Within r²SCAN, NaMnHfS4 (Cm, #8) is found to have a theoretical band gap in the semiconducting spin channel of 1.53 eV.
Within r²SCAN+rVV10 shifted to the HSE06 gap, C30H28Cl2N4O2Pt (P-1, #2) is found to have a photon energy at which the direct absorption coefficient reaches 1 μm⁻¹ of 3.62 eV, a theoretical absorption threshold measured from the band-gap energy of 0.04 eV, a photon energy at which the direct absorption coefficient reaches 10 μm⁻¹ of 3.75 eV, an optical absorption coefficient for vertical transitions at a wavelength of 589 nm of 0.00 per μm and an ideal solar conversion efficiency of a 0.5 micron thick PV cell without phonon-assisted absorption of 0.7 %.
Y3Cr2N6 (C2/m, #12) was studied in r²SCAN, where its nearest-neighbour bond length d(Cr–N) equals 1.78 angstrom and its nearest-neighbour bond length d(Y–N) equals 2.32 angstrom.
MnNi2Pt (P4/mmm) was studied in r²SCAN, where its worst-axis ρ0λ equals 10.4 ×10⁻¹⁶ Ω m² and its transport spin polarisation equals 52 %.
YGaSi (Imma, #74) was studied in r²SCAN, where its Drude plasma energy ħΩ_p equals 3.45 eV, its Fermi velocity vF (rms) equals 6.20 ×10⁵ m/s, its ρλ equals 27.9 ×10⁻¹⁶ Ω m², its smallest principal plasma frequency equals 2.78 eV, its maximum plasma energy ħω_p equals 4.14 eV and its ρλ along the most favorable axis equals 21.0 ×10⁻¹⁶ Ω m².
Within HSE, C24H24BN (I-42m, #121) is found to have a theoretical bandgap of 4.80 eV.
Within r²SCAN, TlCr5S8 (C2/m, #12) is found to have a hole effective mass at 14° from [10−1] of 0.92 m_0, a hole effective mass along the b axis of 2.4 m_0 and a hole effective mass at 25° from [101] of 35 m_0.
Y6AuC3 (P2_1/m, #11) was studied in r²SCAN, where its avg. Bader charge (Y) equals 1.57 e, its avg. Bader charge (Au) equals -2.15 e and its avg. Bader charge (C) equals -2.42 e.
Within r²SCAN, MgMn2Pd9 (P4/mmm, #123) is found to have a largest on-site spin moment (sphere-integrated) of 4.18 μB.
Sc4C2Bi (R-3m, #166) was studied in r²SCAN, where its avg. Bader charge (Sc) equals 1.39 e, its avg. Bader charge (C) equals -2.32 e and its avg. Bader charge (Bi) equals -0.90 e.
Y4ZrSb5 (I4/mmm) was studied in r²SCAN+rVV10, where its ε2 at 3 eV excluding the intraband (Drude) term equals 12 and its ε2 at 5 eV excluding the intraband (Drude) term equals 10.
Within r²SCAN, V3Rh2Ir3 (Immm, #71) is found to have an elastic constant C11 of 419 GPa, an elastic constant C12 of 258 GPa, an elastic constant C13 of 220 GPa, an elastic constant C22 of 365 GPa, an elastic constant C23 of 200 GPa and an elastic constant C33 of 421 GPa.